{"formula": "Hf5Si3", "sg": "No. 193", "case": "gallium-for-silicon substitution (Ga(Si)), 1/12 substitution", "xc": "MS1", "N(E) within ~0.4 eV of EF [states/eV per atom]": 0.454}
{"formula": "TaW3S3Se5", "sg": "No. 156", "xc": "DFT-LDA", "N(E) within ~0.4 eV of EF [states/eV per atom]": 0.204}
{"formula": "CaY2Cu2Al7", "sg": "No. 12", "case": "neutral carbon interstitial (C(i)), 36-atom simulation cell", "xc": "HSEsol", "N(E) within ~0.4 eV of EF [states/eV per atom]": 0.278}
{"formula": "La2Pd4AuSb3", "sg": "No. 21", "case": "bismuth-for-antimony substitution (Bi(Sb)) (4-fold site), 1/9 substitution", "xc": "GGA-PBEsol", "N(E) within ~0.4 eV of EF [states/eV per atom]": 0.478}
{"formula": "B7N5P2", "sg": "No. 160", "case": "silicon-for-phosphorus substitution (Si(P)) (site 2 of 2), with 12.5% silicon", "xc": "r2SCAN+D4", "remark": "doubtful: the k-mesh, or the interpolation on it, may be too coarse", "N(E) within ~0.4 eV of EF [states/eV per atom]": 0.068}
{"formula": "ordered Mg1.5Zn0.5Pt3Si", "sg": "No. 160", "xc": "HSE", "N(E) within ~0.4 eV of EF [states/eV per atom]": 0.193}
{"formula": "AuCd-type MoIr", "xc": "optB88-vdW", "N(E) within ~0.4 eV of EF [states/eV per atom]": 0.724}
{"formula": "TiMn2Al", "sg": "Fm-3m", "case": "Sn substituting for Al, 1 in 8", "xc": "r²SCAN", "remark": "doubtful", "N(E) within ~0.4 eV of EF [states/eV per atom]": 0.760, "spin polarization near EF [%]": -28.28, "total spin moment per cell [μ_B]": 36.72, "maximum local spin moment [μ_B]": 3.232}
{"formula": "La3NiAl5", "sg": "No. 189", "case": "tin-for-aluminum substitution (Sn(Al)) (6-fold site), with 6.67% tin", "xc": "r²SCAN", "N(E) within ~0.4 eV of EF [states/eV per atom]": 0.588}
{"formula": "ordered Hf3In0.5Al0.5", "sg": "No. 123", "xc": "r2SCAN+SOC", "N(E) within ~0.4 eV of EF [states/eV per atom]": 0.811}
{"formula": "CaLaPd4Ge2", "sg": "No. 187", "xc": "HSE", "N(E) within ~0.4 eV of EF [states/eV per atom]": 0.460}
{"formula": "α-iron(II) molybdate", "xc": "HSE", "N(E) within ~0.4 eV of EF [states/eV per atom]": 0.000, "maximum local spin moment [μ_B]": 3.598}
{"formula": "Pt7In", "sg": "No. 225", "xc": "rev-vdW-DF2", "N(E) within ~0.4 eV of EF [states/eV per atom]": 1.161}
{"formula": "Y2Sc2BBr5", "sg": "No. 12", "case": "selenium-for-bromine substitution (Se(Br)) (next to 3 Sc and 1 Y), 1/15 substitution", "xc": "HSE", "remark": "doubtful: the average over energy may be far from the value at the Fermi level itself, and can even change the other way", "N(E) within ~0.4 eV of EF [states/eV per atom]": 0.294}
{"formula": "CdI2-type hafnium ditelluride", "xc": "HSE12s", "N(E) within ~0.4 eV of EF [states/eV per atom]": 0.128}
{"formula": "SrCaPtCuAl4", "sg": "No. 6", "xc": "r2SCAN+SOC", "N(E) within ~0.4 eV of EF [states/eV per atom]": 0.392}